DFT results

PBE0 gives C4Se6 [P21/c] (P = 1 GPa) a calculated minimum direct band gap of 2.423 eV.

r²SCAN gives CoPt3Ni4 [C2/m] a formation energy from the elements of -0.07 eV atom⁻¹.

SG4 predicts that In3Ga3P2As4 [P3m1] (+1.6% isotropic strain within the (11-20) plane) has a volume per atom of 24.9 Å³/atom.

BEEF-vdW predicts that NbAs [I41md] (-2.25% strain applied along the [110] axis) has a strain-induced change in total energy of 9.104 meV/atom and a uniaxial stress (tension positive) of -7.410 GPa.

WC predicts that PtNiCuAl [Pmmm] (remark: doubtful: it includes the strain energy of another functional's geometry) has a formation energy from the elements of -0.56 eV atom⁻¹.

PBEsol gives CoPtSi [P4/nmm] (-0.75% strain applied along the [001] axis) a mean density of states in a window of roughly ±0.2 eV centred on EF of 0.792 states/eV per atom, a strain-induced change in total energy of 0.466 meV/atom and a uniaxial stress (tension positive) of -1.518 GPa.

MACE-MPA-0 (machine-learned potential) predicts that Sc2CuGa2 [Amm2] has a volume per atom of 17.6 Å³/atom.

r²SCAN predicts that Co5Ga4Al [P4/mmm] (+1.5% uniaxial strain along [110]) has a unit-cell edge length a of 2.862 Å, a unit cell dimension c of 14.09 Å, a density of 8.646 g cm⁻³, a mean NN distance of 2.451 Å, a smallest first-neighbour distance of cobalt of 2.447 Å and a longest Co–neighbour distance in the first coordination sphere of 2.483 Å.

PBEsol gives Sr3Zn4Si2 [C2/m] (+0.75% biaxial strain in the (001) plane) a mean density of states in a window of roughly ±0.2 eV centred on EF of 0.450 states/eV per atom, a strain-induced change in total energy of 0.770 meV/atom and a mean in-plane stress (negative in compression) of 0.829 GPa.

PBEsol gives MgHgGe2As4 [I-4] a VRH shear modulus G of 25.99 GPa, an E_VRH of 67.94 GPa, an elastic modulus C11 of 84.57 GPa, an elastic modulus C12 of 47.81 GPa, an elastic modulus C13 of 47.43 GPa and an elastic modulus C33 of 75.06 GPa.

PBEsol predicts that Mn3FeNi4 [I4/mmm] has a formation energy from the elements of 0.07 eV atom⁻¹.

SevenNet-0 (machine-learned potential) predicts that MgMn2Al5 [I4/mmm] has a B0 of 83 GPa.